XeF4 in I4/m was studied in HSE06+D3 (remark: doubtful: two programs disagree under rVV10), where its lattice constant c equals 5.463 Å.
Within DFT-r2SCAN, rhombohedral Mg₃VIr₄ in R3̄m, #166 (remark: doubtful) is found to have a lattice constant c of 21.14 Å.
tetragonal NaLaTi₂O₆ in P4/mmm, #123 (ε_biax = +1% in the (100) plane) was studied in DFT-r2SCAN, where its lattice constant c equals 7.905 Å, its density equals 4.951 g/cm³, its mean distance to the nearest neighbour equals 2.094 Å, its shortest distance from La to its first shell of neighbours equals 2.666 Å, its longest distance from La to its first shell of neighbours equals 2.739 Å and its strain normal to the (100) plane equals -0.631 %.
monoclinic Au₆CuAl₂ in C2/m, #12 (ε_biax = +3.6% in the (001) plane) was studied in DFT-r2SCAN (remark: doubtful), where its lattice constant c equals 7.544 Å, its density equals 14.22 g/cm³, its longest distance from Al to its first shell of neighbours equals 3.252 Å and its strain normal to the (001) plane equals -4.039 %.